Computed values

DD-PBE0 on HSE06 geometries gives interstitial Fe in monoclinic HfO2 [P21/c] (charge -1, spin 1/2, about C1 symmetry, nucleus: Hf with 7 O at 2.08 to 2.28 Å and 1 Fe at 2.74 Å, 2.74 Å from the atom with the most spin) (remark: hardly checked against measurements for such a metal; the orbital term is left out, and may be large; the isotropic part lacks core polarization) a ¹⁷⁷Hf Fermi contact hyperfine interaction of -10.6 MHz and a ¹⁷⁷Hf anisotropic hyperfine parameter b (A∥ = a + 2b) of -3.14 MHz. r²SCAN on HSE06 geometries gives Al on Hf's site next to a vacancy of O in HfZrO4 [Pc] (polar orthorhombic phase, Hf and Zr in alternate (001) planes, charge +2, spin 1/2, on the O site with 2 Hf and 2 Zr at a mean 2.19 Å, about C1 symmetry, nucleus: Hf with 7 O at 2.05 to 2.29 Å, 3.75 Å from the atom with the most spin) (remark: the isotropic part lacks core polarization) a ¹⁷⁷Hf Fermi contact hyperfine interaction of -7.69 MHz and a ¹⁷⁷Hf anisotropic hyperfine parameter b (A∥ = a + 2b) of 0.26 MHz. r²SCAN on HSE06 geometries predicts that hafnium replacing silicon (HfSi) in β-N4Si3 (charge -1, spin 1/2, about Cs symmetry, nucleus: Hf with 5 N at 2.00 to 2.72 Å, part of the defect and with the most spin) (remark: hardly checked against measurements for such a metal; the orbital term is left out, and may be large; the isotropic part lacks core polarization) has a ¹⁷⁷Hf Fermi contact hyperfine interaction of 35.9 MHz and a ¹⁷⁷Hf anisotropic hyperfine parameter b (A∥ = a + 2b) of 13.2 MHz. r²SCAN on HSE06 geometries gives boron replacing silicon (BSi) in zircon-type HfO4Si (charge 0, spin 1/2, about Cs symmetry, nucleus: Hf with 8 O at 2.08 to 2.37 Å, 2.37 Å from the atom with the most spin) (remark: the isotropic part lacks core polarization) a ¹⁷⁷Hf Fermi contact hyperfine interaction of -9.80 MHz and a ¹⁷⁷Hf anisotropic hyperfine parameter b (A∥ = a + 2b) of -0.49 MHz. PBEsol on HSE06 geometries gives Hf on In's site next to interstitial O in InGaZnO4 [P2/m] (Ga and Zn ordered in rows, charge 0, spin 1/2, on the In site with 6 O at a mean 2.19 Å, about Cs symmetry, nucleus: Hf with 7 O at 2.08 to 2.19 Å, part of the defect, 2.08 Å from the atom with the most spin) (remark: this charge is never the stable one; the isotropic part lacks core polarization) a ¹⁷⁷Hf Fermi contact hyperfine interaction of -21.6 MHz and a ¹⁷⁷Hf anisotropic hyperfine parameter b (A∥ = a + 2b) of -0.66 MHz.